DFT results

Within DFT (PBEsol), CoCuPt2 (P4/mmm) (remark: without LO-TO splitting) is found to have a highest zone-center phonon of 259 cm-1. Within hybrid DFT (HSE06), SC16 gallium arsenide (Pa-3) is found to have a calculated gap between filled and empty levels of 0.000 eV. Within DFT (r2SCAN), a Mg dopant on an In site in AuHfIn (P-6m2) (1 in 12) (remark: doubtful: the cells may differ in a second way, such as a distortion that only some of them made, so their differences needn't come from the stated change) is found to have a lattice constant a of 4.650 Å, a lattice constant c of 3.206 Å, a mean distance from the doped site to its 3 nearest neighbours of 2.564 Å and a change in volume per atom of 0.404 %. A Sb dopant on a S site in Ag3CrS4 (I-42m) (1 in 16) was studied in hybrid DFT (HSE06), where its net spin moment of the cell equals 5.872 μB and its largest spin moment on one atom equals 2.189 μB. Ca6AuAg (I4/mmm) was studied in hybrid DFT (HSE06), where its density of states within about 0.2 eV of the Fermi level equals 0.779 states/eV per atom. Within PET-OMat-S (machine-learned potential), FeMnTa2 (Fm-3m) is found to have a formation energy of -0.21 eV/atom. A neutral vanadium antisite on the Zn site in Pd9VZn2 (P4/mmm) (48-atom cell) was studied in DFT (LDA), where its density of states within about 0.4 eV of the Fermi level equals 0.852 states/eV per atom. Se5TeZn6 (P31m) was studied in DFT (PBEsol), where its hole mass (harmonic mean over directions) equals 0.251 m_e, its shear modulus (Hill average) equals 27.11 GPa, its Young's modulus (Hill average) equals 71.16 GPa, its elastic constant C11 equals 101.6 GPa and its elastic constant C12 equals 48.35 GPa. Ta4WSe10 (Cm) was studied in r2SCAN+D3(BJ), where its lattice constant a equals 18.89 Å, its lattice constant b equals 3.417 Å, its lattice constant c equals 10.19 Å, its density equals 8.649 g/cm³, its mean distance to the nearest neighbour equals 2.567 Å and its β of the conventional cell equals 97.78 °. The (11-20) surface of NbCoGe (P63mc) (4.0 Å film) was studied in DFT (r2SCAN), where its work function equals 4.54 eV. The (001) face of Al12V (Im-3) (11.3 Å film) was studied in PET-OMat-S (machine-learned potential), where its surface energy equals 1.15 J/m2. An Y dopant on a Hf site in CrHfSi (Pnma) (1 in 8) was studied in hybrid DFT (HSE06), where its density of states within about 0.4 eV of the Fermi level equals 0.304 states/eV per atom. The (100) face of Cd2Hg2S5Zn (I-4m2) (6.1 Å film) was studied in DFT (PBEsol), where its surface energy equals 0.40 J/m2. Ru2Sn3Ti3 (P-62m) was studied in DFT (PBEsol), where its bulk modulus equals 144 GPa. Within r2SCAN+D3(BJ), a Sb dopant on a Sn site in stannite Ag2SnTe4Zn (1 in 4) is found to have a calculated gap between filled and empty levels of 0.000 eV. Within MVS, the (11-20) surface of Mg4PtSi2 (R-3m) (4.4 Å film) is found to have a density of states within about 0.2 eV of the Fermi level of 0.334 states/eV per atom.